First-principles data

| Crystal | Symmetry | Case | Method | Result | expt. |
|---|---|---|---|---|---|
| ZrCrFe | Amm2 | - | PBE | formation energy per atom -0.14 eV/atom | - |
| LiAgIn₂Se₄ | No. 82 | - | PBE | formation energy per atom -0.66 eV/atom | - |
| InGa2N2Sb | Imm2 | +1% biaxial strain in the (001) plane | PBEsol | atomic volume 17.2 A^3/atom | - |
| AuMn2FeO4 | Pmmm | - | PBEsol | electronic density of states near the Fermi level (within about 0.2 eV) 0.768 states/eV per atom; spin polarisation near the Fermi level -45.37 %; largest local spin magnetic moment μ_spin 4.102 μ_B | - |
| Eu₁₂Co₆Sn | No. 204 | - | PBE+U | largest local spin magnetic moment μ_spin 6.840 μ_B | - |
| γ-Co₂SiO₄ | - | at 12 GPa | LDA | electronic density of states near the Fermi level (within about 0.4 eV) 0.541 states/eV per atom; spin polarisation near the Fermi level -97.61 %; largest local spin magnetic moment μ_spin 2.503 μ_B | Co2SiO4 (Pnma) at ambient pressure: ordered moment 3.35 μB (single crystal, for Co, Co2 site (4c), neutron diffraction) |
| Ni5AuSn2 | Amm2 | - | PBE | atomic volume 14.3 A^3/atom | - |
| ZnBi₂Te₄ | - | sheet | HSE06@PBE | calculated direct band gap 1.553 eV | - |